First-principles data

Crystal & System & Theory & Remark & O-H distance in the transition state (breaking bond) [Å] & Magnitude of the transition state's imaginary frequency (rigid slab) [cm-1] & Net Bader charge on the adsorbate in the transition state [e] & Zero-point correction to the forward barrier [eV] \\
\hline
HCOOH* → HCOO* + H* on Ru(0001) already carrying 4.9 × 10¹⁴ C$_2$H$_5$/cm² & 1.02 nm² cell & rev-vdW-DF2 & the layer has a lower arrangement that the search missed; the search may have missed a lower arrangement of the layer & 1.30 & 1079 & -0.39 & -0.15 \\
the reaction CHOH* → HCO* + H* on Si-terminated HfSi(210) (axes b < c < a) & - & rev-vdW-DF2 & - & 1.32 & 1433 & -1.57 & -0.17 \\